Simulation summary

SG4 predicts that Hg7S3SeTe3 [R3m] (on the lattice of Cd7S3SeTe3) has a calculated band gap of 0.00 eV.